When Mn5Ta4Hf (space group P4/mmm) is calculated with DFT (r2SCAN), the field gradient Vzz (Hf) is -5.65 ×10²¹ V/m², the field gradient's asymmetry (Hf) is 0.00, the quadrupole coupling size (Hf) is 460 MHz and the highest NQR line (Hf) is 98.6 MHz.

When NbTi3AlCa5Si5O25 (space group P-1) is calculated with DFT (r2SCAN), the electrons per atom (filled shells, Si 3p) is 0.9, the band centre from the valence band top (filled shells, Si 3p) is -4.05 eV, the electrons per atom (filled shells, O 2p) is 5.1 and the band centre from the valence band top (filled shells, O 2p) is -2.32 eV.

When BeSrAsF (space group P4/nmm) is calculated with DFT (r2SCAN), the hole mass (in the ab plane) is 0.30 m_e.

When BiPdMg3 (space group P21/m) is calculated with DFT (r2SCAN), the electrons per atom (filled shells, Pd 4d) is 9.6, the band centre from the Fermi level (filled shells, Pd 4d) is -3.33 eV, the electrons per atom (filled shells, Bi 6s) is 1.9, the band centre from the Fermi level (filled shells, Bi 6s) is -11.15 eV, the electrons per atom (filled shells, Bi 6p) is 4.5 and the band centre from the Fermi level (filled shells, Bi 6p) is -2.67 eV.

When PtCoAsO6 (space group P-31c) is calculated with r²SCAN+U, the log moment slope with log volume is 0.00 and the hydrostatic bulk modulus is 149 GPa.

We ran DFT (r2SCAN) on AlZn2Ni5B2 (space group P4/mbm) and found that its energy of formation is -0.29 eV per atom.

We ran DFT (r2SCAN) on Rh4RuFeSc2B2 (space group P4/mbm) and found that its site moments (Sc) is -0.07 μB, its site moments (Fe) is 3.44 μB, its site moments (Ru) is 0.04 μB and its site moments (Rh) is 0.31 μB.

We ran DFT (r2SCAN) on Al4GaIr (space group I41/amd) and found that its field gradient Vzz (Ga) is 1.03 ×10²¹ V/m², its field gradient's asymmetry (Ga) is 0.00, its quadrupole coupling size (Ga) is 4.25 MHz, its highest NQR line (Ga) is 2.12 MHz, its field gradient Vzz (Al) is -2.48 ×10²¹ V/m² and its field gradient's asymmetry (Al) is 0.81.